First-principles data

We ran DFT (r2SCAN) on ordered Mg4.5Zn0.5In [P4/mmm, no. 123] and found that its computed VBM–CBM gap is 0.00 eV.
When Cr2K2NiSe6 [C2/m, no. 12] is calculated with DFT (r2SCAN), the convex hull distance ΔE_hull is 25 meV per atom, the energy of cohesion is 3.47 eV/atom and the ρ_calc is 4.43 g/cm³.
When KTlGeSe2S [C2/m] is calculated with r2SCAN+rVV10, the V/N is 29.0 A^3/atom.
We ran DFT (r2SCAN) on KO2Sb [C2/c, no. 15] and found that its CBM effective mass is 0.65 m_e.
When AsBBaS4 [Pnma, no. 62] is calculated with r2SCAN+rVV10 shifted to the HSE06 gap, the refractive index n (λ → ∞) is 2.32, the electronic dielectric constant is 5.38, the n(589 nm) is 2.45, the birefringence in the long-wavelength limit is 0.344, the birefringence at 589 nm is 0.445 and the Abbe value is 13.
When pyrochlore O7V2Y2 is calculated with r2SCAN+U, the K_0 is 211 GPa.
We ran DFT (r2SCAN) on V12Al3As [Pmmm] and found that its V/N is 13.7 A^3/atom.
When AlS [Imm2] is calculated with DFT (r2SCAN), the V/N is 23.4 A^3/atom.
We ran DFT (r2SCAN) on CrV15 [Cmmm, no. 65] and found that its vanadium 3d occupation number per atom is 4.0, its V 3d-band center vs. E_F (occupied states) is -1.44 eV, its chromium 3d occupation number per atom is 5.3 and its Cr 3d-band center vs. E_F (occupied states) is -1.52 eV.
We ran r2SCAN+rVV10 on Ba2S8Sn3 [C2/m, no. 12] and found that its elastic modulus c11 is 74.9 GPa, its elastic modulus c12 is 26.3 GPa, its elastic modulus c13 is 41.0 GPa, its elastic modulus c22 is 74.0 GPa, its elastic modulus c23 is 46.1 GPa and its elastic modulus c33 is 80.8 GPa.
We ran DFT (r2SCAN) on Mg8Pt [I4/mmm, no. 139] and found that its shortest Mg–Pt distance is 2.83 Å and its distance between nearest magnesium atoms is 2.97 Å.
When PtRh2Ta2 [C2/m, no. 12] is calculated with DFT (r2SCAN), the L* (CIELAB colour) is 80, the a* is 0.00, the colour coordinate b* is 1 and the CIELAB chroma is 1.
When Lu2O12W3 [C2/c, no. 15] is calculated with DFT (r2SCAN), the elastic modulus c11 is 171 GPa, the elastic modulus c12 is 33.6 GPa, the elastic modulus c13 is 64.7 GPa, the elastic modulus c22 is 135 GPa, the elastic modulus c23 is 65.0 GPa and the elastic modulus c33 is 155 GPa.
When Sr2ZnBiN [P21/m] is calculated with r2SCAN + spin-orbit coupling, the spin splitting of the valence band is 0.00 meV, the valence-band spin-splitting constant is 0.00 eV Å, the energy separation of the spin-split conduction bands is 0.00 meV and the conduction-band spin-splitting constant α is 0.00 eV Å.
We ran DFT (r2SCAN) on LaS3Y2 [P-3m1, no. 164] and found that its shear modulus G is 46.8 GPa, its modulus of elasticity is 120 GPa, its lateral contraction ratio ν is 0.28, its ρ_calc is 5.08 g/cm³, its inverse volume compressibility is 93.0 GPa and its universal elastic anisotropy (A_U) is 2.3.
When β-MoSi2 [P6222] is calculated with DFT (r2SCAN), the electron effective mass m_n* (density of states) is 0.89 m_e, the effective density of states in the conduction band at 300 K is 2.1e+19 cm⁻³, the energy offset of the second conduction band from the first is 0.60 eV, the valence-band hole effective mass is 0.51 m_e, the density-of-states mass m_d* for holes is 1.0 m_e and the N_v at 300 K is 2.6e+19 cm⁻³.